Simulation summary

## ilmenite-type sodium manganese trichloride (10-11), t_film = 10.8 Å
MGGAC results
net magnetic moment μ: 1.00 μ_B/atom

## Ti2CrCN2 (010) (Immm), t_film = 8.3 Å
PBEsol results
net magnetic moment μ: 0.36 μ_B/atom

## Mn5FeCo4 (P4/mmm)
r2SCAN results
remark: doubtful
net magnetic moment μ: 1.92 μ_B/atom

## YMnNiGe2 (I-4m2), (100) surface, 8.0 Å film
r2SCAN results
net magnetic moment μ: 0.81 μ_B/atom

## HfZrV2S8 (C2/m)
r2SCAN+D3(BJ) results
net magnetic moment μ: 0.17 μ_B/atom

## DyCu2Si2 (I4/mmm)
MS-PBEl results
net magnetic moment μ: 0.94 μ_B/atom

## Fe2Ge (P-62m), (10-10) surface, 5.7 Å film
r2SCAN results
net magnetic moment μ: 1.81 μ_B/atom

## Fe2CoNi (11-20) (R3m), t_film = 7.4 Å
PBEsol results
net magnetic moment μ: 1.93 μ_B/atom

## IrCo (10-11) (R-3m), t_film = 6.8 Å
r2SCAN results
remark: doubtful: this method may have relaxed the cell to another structure than the given one
net magnetic moment μ: 1.14 μ_B/atom

## L21 TiMn2Al (110), t_film = 10.4 Å
WC results
remark: doubtful
net magnetic moment μ: 0.95 μ_B/atom

## LaFeCN (100) (P4/nmm), t_film = 5.4 Å
HSE06 results
net magnetic moment μ: 0.61 μ_B/atom

## FeW3 (110) (Fm-3m), t_film = 8.7 Å
PBEsol results
net magnetic moment μ: 0.43 μ_B/atom